Simulation summary

MgLaScZrO [Pmmm] was studied in AM05 (remark: doubtful: it includes the strain energy of another functional's geometry), where its energy of mixing from MgSc2ZrO and MgLa2ZrO in the P4/mmm structure equals 68.61 meV/atom.
Mg2La3ScZr2O2 [Fmmm] was studied in MACE-MPA-0 (machine-learned potential) (remark: doubtful: the cell and its end members may not have kept one structure), where its energy of mixing from MgSc2ZrO and MgLa2ZrO in the P4/mmm structure equals 25.17 meV/atom.